DFT results

## Hf3GeO8 in Pmm2
PBEsol results
lattice constant a: 3.486 Å
lattice constant b: 7.027 Å
lattice constant c: 5.247 Å
density: 9.511 g/cm³
mean distance to the nearest neighbour: 1.949 Å

## Sn3GeSi2N8 in Imm2, -2.4% biaxial strain in the (010) plane
PBEsol results
lattice constant a: 5.832 Å
lattice constant b: 6.152 Å
lattice constant c: 8.289 Å
density: 6.666 g/cm³
mean distance to the nearest neighbour: 1.925 Å
shortest distance from Si to its first shell of neighbours: 1.841 Å

## NbTiSi4 in C2/m, +1.5% biaxial strain in the (001) plane
r2SCAN results
lattice constant a: 14.01 Å
lattice constant b: 3.582 Å
lattice constant c: 7.108 Å
density: 4.713 g/cm³
mean distance to the nearest neighbour: 2.499 Å
shortest distance from Si to its first shell of neighbours: 2.355 Å

## ordered In0.25Ga0.25Al0.5P in P-42m, -3.6% uniaxial strain along [001]
PBE results
lattice constant a: 5.690 Å
lattice constant c: 5.398 Å
density: 3.443 g/cm³
mean distance to the nearest neighbour: 2.405 Å
shortest distance from In to its first shell of neighbours: 2.530 Å
longest distance from In to its first shell of neighbours: 2.530 Å